At the PBEsol level, K2PdH4 in I4/mmm shows a mass density of 2.461 g cm⁻³, a mean nearest-neighbour (NN) spacing of 2.019 angstrom, a unit cell dimension a of 3.757 angstrom, a c lattice constant of 18.04 angstrom and an average distance from the H site to its first coordination shell of 1.811 angstrom.
According to PBE, HfWC2 in Imma has a mass density of 14.14 g cm⁻³, a mean nearest-neighbour (NN) spacing of 2.226 angstrom, a unit cell dimension a of 6.348 angstrom, a lattice parameter b of 8.996 angstrom and a c lattice constant of 6.358 angstrom.